Simulation summary

Crystal & Space group & Case & Theory & Remark & Result \\
\hline
Mo4SeS3Te4 & - & neutral Mo vacancy (next to 3 S and 3 Te) in a sheet, 36-atom cell & DFT-HSE06 & doubtful & electron affinity (EA) 5.25 eV \\
BaSr2Zr2SnO9 & Cmmm & - & DFT-r2SCAN & - & mean atomic volume 14.2 A^3/atom \\